Simulation summary

r2SCAN+rVV10 gives an M-phase (P21/c) ZrO2 (-111) film with 6 layers of metal ions and vacuum on both sides (bare, doped with 2 N for O and 1 O vacancy per 44 Å² cell, dopants in the second cation layer) (remark: not checked against measurements) a mean number of cations bound to N of 4, an average N bond length of 2.140 Å, an average Bader effective charge of N of -1.68 e, a shortest distance from O vacancy to N of 2.23 Å, a nearest-neighbor N–N distance of 3.72 Å and an average change in host bond vectors far from the dopant sites of 0.01 Å. r2SCAN+rVV10 predicts that a freestanding (100)-oriented Hf0.5Zr0.5O2 thin film 6 cation layers thick, cut from the ferroelectric orthorhombic Pca2_1 phase (polar axis c, Hf and Zr in alternate planes, 1×2 cell, bare, doped with 2 N for O and 1 O vacancy per 51 Å² cell, dopants in the middle layers) (remark: not checked against measurements; the doped film is only metastable) has a mean number of cations bound to N of 4, an average N bond length of 2.130 Å, an average Bader effective charge of N of -1.67 e, a shortest distance from O vacancy to N of 3.82 Å, a nearest-neighbor N–N distance of 2.77 Å and an average change in host bond vectors far from the dopant sites of 0.12 Å.